Computed values

BrN$_{2}$Sr$_{4}$ (#166) by r²SCAN+rVV10 => mean atomic volume 26.5 Å³ per atom
Ga$_{4}$LaZn (#63) by r2SCAN => mean atomic volume 19.7 Å³ per atom